r2SCAN with the coupling to phonons run on ScMg6In3B8 [P-6m2] finished: Sommerfeld constant γ from r2SCAN = 16.81 mJ/(mol K²)
an independent-particle absorption spectrum (r2SCAN, shifted to HSE06's gap) run on orthorhombic MoZnBa₃O₇ [Cmcm] finished: Δn at 589 nm = 0.001, 589 nm refractive index = 2.25, calculated absorption onset relative to the band gap = 0.25 eV
r²SCAN run on orthorhombic Nb₃Ti₆LiO₂₀ [Cmm2] finished: total magnetic moment per atom = 0.0 Bohr magnetons per atom
r²SCAN run on PdTl2 [I4/mcm] finished: minimum directional plasma frequency = 4.28 eV, plasma frequency maximized over polarization directions = 5.47 eV, root-mean-square band velocity at E_F = 7.36 10⁵ m/s, product of bulk resistivity and electron mean free path = 15.7 10⁻¹⁶ Ω m², minimum ρλ over the transport axes = 14.3 10⁻¹⁶ Ω m², ρλ figure of merit along the least favorable axis = 19.5 10⁻¹⁶ Ω m²
r²SCAN run on tetragonal SmH₃ [I4/mmm] finished: atomic volume = 9 Å3/atom
PBEsol with the coupling to phonons run on TiCu4Au [F-43m] finished: Sommerfeld constant γ = 19.83 mJ/(mol K²)
r²SCAN run on Dion–Jacobson Ta₃Sr₂RbO₁₀ finished: high-frequency dielectric constant ε_∞ (r2SCAN) = 3.82
r²SCAN run on tetragonal NiTa₅H₄ [P4̄m2] finished: atomic volume = 11 Å3/atom